DFT results

With r²SCAN+SOC, we obtain for the hafnium zirconium molybdenum silicide HfZr3Mo4Si4 (space group Pm) (remark: doubtful: it includes the strain energy of another functional's geometry) a ΔH_mix relative to HfMoSi (Pnma) and ZrMoSi (Pnma) of 0.778 meV per atom.